Calculated properties

Q: What does HSE06 give for SrIn6Zn4 (P-6m2) (remark: doubtful)?
A: The electronic DOS in a window of about ±0.4 eV centered on the Fermi energy is 0.368 states/eV per atom.

Task: estimate the PBEsol result for CdSiAs2 (Amm2).
Answer: electronic DOS in a window of about ±0.4 eV centered on the Fermi energy 0.264 states/eV per atom and E − E(I-42d ordering) 130.9 meV per atom

Task: estimate the PBEsol result for PdBiSe (P213).
Answer: electronic DOS in a window of about ±0.4 eV centered on the Fermi energy 0.412 states/eV per atom

Task: estimate the PBEsol+SOC result for UFeGa5 (P4/mmm).
Answer: electronic DOS in a window of about ±0.4 eV centered on the Fermi energy 0.951 states/eV per atom, maximum local spin moment 1.181 Bohr magnetons and largest orbital moment magnitude on any atom 1.325 Bohr magnetons

Q: What does r2SCAN give for hexagonal Ti5BSn3 (P63/mcm)?
A: The electronic DOS in a window of about ±0.4 eV centered on the Fermi energy is 0.679 states/eV per atom.

Task: estimate the PBEsol result for monoclinic Nb4TaHfB8 (C2/m).
Answer: electronic DOS in a window of about ±0.4 eV centered on the Fermi energy 0.247 states/eV per atom

Q: What does PBEsol give for monoclinic Mo2CuMgO8 (P2)?
A: The electronic DOS in a window of about ±0.4 eV centered on the Fermi energy is 0.227 states/eV per atom, the electron spin polarization in an energy window around EF is -73.52 % and the maximum local spin moment is 0.599 Bohr magnetons.

Q: What does r2SCAN give for CrRhNi2 (F222) (-1.2% biaxial strain in the (001) plane) (remark: doubtful)?
A: The electronic DOS in a window of about ±0.4 eV centered on the Fermi energy is 1.126 states/eV per atom, the maximum local spin moment is 2.678 Bohr magnetons and the mean in-plane normal stress in the tension-positive convention is -3.793 GPa.

Q: What does HSE06 give for hexagonal GaW3C2 (P63/mmc) (-2.4% (0001) biaxial strain)?
A: The electronic DOS in a window of about ±0.4 eV centered on the Fermi energy is 0.514 states/eV per atom.

Q: What does r2SCAN give for orthorhombic MnCo3Fe4B4 (Amm2)?
A: The electronic DOS in a window of about ±0.4 eV centered on the Fermi energy is 0.551 states/eV per atom, the electron spin polarization in an energy window around EF is -49.74 % and the maximum local spin moment is 3.040 Bohr magnetons.

Task: estimate the HSE06 result for Co6PtGe4 (P3m1).
Answer: electronic DOS in a window of about ±0.4 eV centered on the Fermi energy 0.259 states/eV per atom, electron spin polarization in an energy window around EF -8.62 % and maximum local spin moment 1.984 Bohr magnetons

Q: What does LAK give for hexagonal Rh6NdGe4 (P-6m2)?
A: The electronic DOS in a window of about ±0.4 eV centered on the Fermi energy is 0.387 states/eV per atom.

Q: What does r2SCAN give for orthorhombic Ga2Ca5P4 (Cmce) (under 2 GPa pressure)?
A: The electronic DOS in a window of about ±0.4 eV centered on the Fermi energy is 0.154 states/eV per atom.

Task: estimate the r²SCAN+D3(BJ) result for orthorhombic WNb2MoSe8 (Pmm2).
Answer: electronic DOS in a window of about ±0.4 eV centered on the Fermi energy 0.476 states/eV per atom, polycrystalline shear modulus in the Voigt-Reuss-Hill approximation 30.91 GPa, VRH Young's modulus 76.83 GPa and isotropic Poisson ratio (VRH) 0.243

Q: What does MS-B86bl give for NpSi (P21/m)?
A: The electronic DOS in a window of about ±0.4 eV centered on the Fermi energy is 2.155 states/eV per atom and the maximum local spin moment is 3.440 Bohr magnetons.

Task: estimate the mBEEF result for rhombohedral Sn8AuPt3 (R-3).
Answer: electronic DOS in a window of about ±0.4 eV centered on the Fermi energy 0.478 states/eV per atom

Task: estimate the MS-PBEl result for orthorhombic MoNb3Hf2N6 (Amm2) (-3% (001) biaxial strain).
Answer: electronic DOS in a window of about ±0.4 eV centered on the Fermi energy 0.335 states/eV per atom

Task: estimate the PBEsol result for tetragonal Cu4Y2As5 (I4/mmm).
Answer: electronic DOS in a window of about ±0.4 eV centered on the Fermi energy 0.302 states/eV per atom

Task: estimate the AM05 result for cubic Fe15Pt (Pm-3m).
Answer: electronic DOS in a window of about ±0.4 eV centered on the Fermi energy 0.886 states/eV per atom, electron spin polarization in an energy window around EF 13.04 % and maximum local spin moment 2.418 Bohr magnetons

Task: estimate the AM05 result for beta-Pt3Nb.
Answer: electronic DOS in a window of about ±0.4 eV centered on the Fermi energy 0.526 states/eV per atom

Task: estimate the vdW-DF result for hexagonal Ni6Pt2LaCaB2 (P6/mmm).
Answer: electronic DOS in a window of about ±0.4 eV centered on the Fermi energy 0.443 states/eV per atom

Task: estimate the r2SCAN result for monoclinic Bi2Pd3Se2 (C2/m) (-0.75% [001] uniaxial strain).
Answer: electronic DOS in a window of about ±0.4 eV centered on the Fermi energy 0.305 states/eV per atom, strain energy 0.220 meV per atom and uniaxial stress σ (positive in tension) -0.430 GPa

Task: estimate the r²SCAN+rVV10 result for trigonal VWSSe2Te (P3m1).
Answer: electronic DOS in a window of about ±0.4 eV centered on the Fermi energy 0.288 states/eV per atom, electron spin polarization in an energy window around EF 6.69 % and maximum local spin moment 1.193 Bohr magnetons

Q: What does LDA give for Ti3N2O (C2/m) (on the lattice of Ti3C2O)?
A: The electronic DOS in a window of about ±0.4 eV centered on the Fermi energy is 0.467 states/eV per atom.